Computed values

MgFe3O2(PO4)2 (C2)
functional: r²SCAN+U
maximum altermagnetic splitting ΔE_max: 0.54 eV
average altermagnetic spin splitting: 0.198 eV
energy of the lowest non-altermagnetic order relative to the lowest altermagnetic order: 12.8 meV per magnetic atom

MnBrCl (P2_12_12_1)
functional: r²SCAN+U+rVV10
maximum altermagnetic splitting ΔE_max: 0.33 eV
average altermagnetic spin splitting: 0.055 eV
energy of the lowest non-altermagnetic order relative to the lowest altermagnetic order: 13.2 meV per magnetic atom

CoICl (Cc)
functional: r²SCAN+rVV10
maximum altermagnetic splitting ΔE_max: 0.29 eV
average altermagnetic spin splitting: 0.063 eV
energy of the lowest non-altermagnetic order relative to the lowest altermagnetic order: 9.5 meV per magnetic atom

CoF3 (I4/mcm)
functional: r²SCAN+U
maximum altermagnetic splitting ΔE_max: 0.32 eV
average altermagnetic spin splitting: 0.065 eV
energy of the lowest non-altermagnetic order relative to the lowest altermagnetic order: 56.7 meV per magnetic atom